First-principles data

Nb4Co (space group Fmmm) was studied in DFT (PBEsol), where its electronic density of states near the Fermi level (within about 0.2 eV) equals 1.192 states/eV per atom, its VRH shear modulus G equals 51.12 GPa, its Hill Young's modulus EH equals 140.9 GPa, its Hill-averaged Poisson ratio equals 0.379, its longitudinal sound velocity vl (polycrystalline) equals 5.412 km/s and its transverse sound velocity vt of the polycrystalline aggregate equals 2.392 km/s.
BaPt2As (space group #122) was studied in r²SCAN+SOC (remark: doubtful), where its electronic density of states near the Fermi level (within about 0.2 eV) equals 0.310 states/eV per atom.
Within DFT-LDA, FeNi2Ag (space group #166) is found to have an electronic density of states near the Fermi level (within about 0.2 eV) of 0.920 states/eV per atom, a mean carrier speed at the Fermi energy of 3.520 10⁵ m/s, an electron spin polarization in an energy window around EF of -60.08 % and a largest atomic spin magnetic moment of 2.585 μB.
BaLaZn2Ge2 (space group #164) (on the lattice of BaLaZn2Si2) was studied in LAK, where its electronic density of states near the Fermi level (within about 0.2 eV) equals 0.512 states/eV per atom.